- MoO2Cl2/Si(100)-p(2×2), clean surface with buckled dimers, coverage 0.85 per nm², reacted: split into MoO2Cl (on Si) and Cl (on Si), 1 Mo-Cl bond opened: r2SCAN+rVV10 (remark: this method missed its lab check; other products may be lower) reactive adsorption energy from the gas (negative if exothermic) -4.19 eV